Task: estimate the r²SCAN ΔSCF on r²SCAN+rVV10 geometries result for a C atom (in C2H5Ga; bonded to 3 H and C) of the adsorbed product of the step O-H* + O-GaEt2* → (O)2GaEt* + C2H6 (earlier: GaEt3 binds at O-H and loses Et as C2H6) on amorphous SiO2 with 4.1 OH groups/nm² (at a coverage of 0.69/nm²) (remark: not checked against measurements; one small patch, and a learned potential made the glass; the surface is metastable, as it has a lower form; the product may have lower forms).
Answer: core-level C 1s binding-energy shift (relative to C bonded to 3 H and C in gaseous GaEt3) 0.19 eV, initial-state part of the C 1s shift (relative to C bonded to 3 H and C in gaseous GaEt3) 0.87 eV and final-state (screening) part of the C 1s shift (relative to C bonded to 3 H and C in gaseous GaEt3) -0.68 eV